Simulation summary

| Crystal | Space group | System | lab value | Functional | Remark | Result |
|---|---|---|---|---|---|---|
| Y2Pd6B | Fm-3m | Zn substituting for Pd, 1 in 24 | - | PET-OMat-S (machine-learned potential) | - | substitution energy 1.47 eV |
| RhPt2 | I41/amd | (101) surface, 7.6 Å film | - | GGA-PBEsol | - | WF 5.50 eV |
| LaAlO₃ | Imma | - | LaAlO3 (perovskite, R-3c): formation enthalpy -1801.6 kJ/mol (298 K) | r²SCAN | - | ΔHf -3.62 eV atom⁻¹ |
| β-V2O5 | P21/m | Ir substituting for V (4-fold site), 1 in 8 | - | rVV10 | - | substitution energy 6.79 eV |
| Mn₄FePtNi₄ | P4mm | (110) facet, 6.1 Å thick film | - | GGA-PBEsol | - | surface formation energy 2.13 J m⁻² |
| RuCu₈Al₃ | P3m1 | Au-for-Cu substitution (Au_Cu) (site 1 of 8), x_Au = 12.5% | - | vdW-DF3-opt2 | - | mean density of states in a window of roughly ±0.4 eV centred on EF 0.399 states/eV per atom |
| HfCo₄As₂ | P4₂/mnm | (100) facet, 7.0 Å thick film | - | GGA-PBEsol | - | magnetization M 0.67 μ_B/atom |
| Ba2TiNbO6 | Fm-3m | neutral Ba vacancy, 40-atom cell, from the pure elements | - | PET-MAD-S 1.6 (machine-learned potential) | - | formation enthalpy 3.79 eV |
| Nb2ZnAl3 | P63/mmc | (10-10) surface, 13.3 Å film | - | r2SCAN+SOC | - | mean density of states in a window of roughly ±0.2 eV centred on EF 0.484 states/eV per atom |
| α-NiMoO4 | C2/m | Si substituting for Ni (site 2 of 2), 1 in 4 | - | PBEsol+SOC | - | total spin moment per cell 3.996 Bohr magnetons; largest single-site spin moment (m_max) 1.317 Bohr magnetons; largest magnitude of the atomic orbital moment μL 0.119 Bohr magnetons |
| MgAu₂Bi | P4/mmm | (110) facet, 12.1 Å thick film | - | GGA-PBEsol | - | WF 4.21 eV |
| Sr2PbO4-type Mn₂GeO₄ | - | (010) facet, 9.3 Å thick film | - | r²SCAN | not the ground state | electron affinity χ 3.66 eV |